First-principles data

Compound & Space group & Theory & Result \\
\hline
tetragonal Br2Cl5Pb2Rb3 & I4/mmm & r2SCAN+rVV10 shifted to the HSE06 gap & refractive index at long wavelengths 1.85; electronic permittivity 3.43; refractive index at 589 nm 1.94; birefringence at long wavelengths 0.017; birefringence at 589 nm 0.005; Abbe number 12 \\
triclinic C2H5N3NaO4PS & P-1 & r2SCAN+rVV10 shifted to the HSE06 gap & refractive index at long wavelengths 1.69; electronic permittivity 2.86; refractive index at 589 nm 1.72; birefringence at long wavelengths 0.242; birefringence at 589 nm 0.260; Abbe number 39 \\
monoclinic AgCeNaSe3 & P2_1/m & r2SCAN+rVV10 shifted to the HSE06 gap & refractive index at long wavelengths 2.85; electronic permittivity 8.12; refractive index at 589 nm 3.39; birefringence at long wavelengths 0.269; birefringence at 589 nm 0.499; onset of direct absorption at 1 per μm 1.12 eV \\
tetragonal BrHfI5Tl2 & I4mm & r2SCAN+rVV10 shifted to the HSE06 gap & refractive index at long wavelengths 2.29; electronic permittivity 5.24; refractive index at 589 nm 2.46; birefringence at long wavelengths 0.011; birefringence at 589 nm 0.009; onset of direct absorption at 1 per μm 2.91 eV \\